Calculations on Ta at the W position (Ta(W)) (site 1 of 3) in monoclinic NbW₃Se₆Te₂ in Pm, monoclinic (on 1 of 6 sublattice sites) with optB88-vdW yield a density of states within about 0.4 eV of the Fermi level of 0.458 states/eV per atom.
With GGA-PBEsol, we obtain for Ga at the Sb position (Ga(Sb)) in skutterudite SrRu₄Sb₁₂ (on 1 of 24 sublattice sites) a density of states within about 0.4 eV of the Fermi level of 0.471 states/eV per atom.